Simulation summary

a-In–Ga–Zn–O with cation ratio In:Ga:Zn = 1:4:1, metal with the most spin at an O vacancy (charge +1) by LAK on r²SCAN geometries (remark: not checked against measurements; a learned potential made the glass; the isotropic part lacks core polarization; such forms are almost never the stable ones; some sites may ionize in a larger cell) → isotropic ⁶⁹Ga hyperfine coupling (mean over 26 sites where that is Ga) 2018 MHz, isotropic ⁶⁹Ga hyperfine coupling (lowest of 26 sites where that is Ga) 902 MHz, isotropic ⁶⁹Ga hyperfine coupling (highest of 26 sites where that is Ga) 3574 MHz, scatter (1σ) of the isotropic ⁶⁹Ga hyperfine coupling (over 26 sites where that is Ga) 754 MHz, isotropic ⁶⁹Ga hyperfine coupling (mean over the 7 sites where it's bonded to 4 O) 2394 MHz
non-crystalline Ga2O3, Ga atom (neighbours O at 1.89, 1.90 and 1.93 Å; nearest metal Ga at 2.99 Å; 2.29 Å from the defect) with the most spin in its sphere at an O vacancy holding one H (charge 0; as H on metal; the missing O was bonded to 4 Ga; nearest metals Ga at 1.7 Å, Ga at 2.2 Å, Ga at 2.2 Å, Ga at 2.3 Å and Ga at 3.4 Å) by HSE06 on r²SCAN geometries (remark: not checked against measurements; a learned potential made the glass; this method's Ga and In couplings were 30 to 70% too small in two measured radicals; the isotropic part lacks core polarization; this form is never the stable one in HSE06) → isotropic ⁶⁹Ga hyperfine coupling 5016 MHz, principal ⁶⁹Ga hyperfine value (smallest in size) 4944 MHz, principal ⁶⁹Ga hyperfine value (middle in size) 4947 MHz, principal ⁶⁹Ga hyperfine value (largest in size) 5159 MHz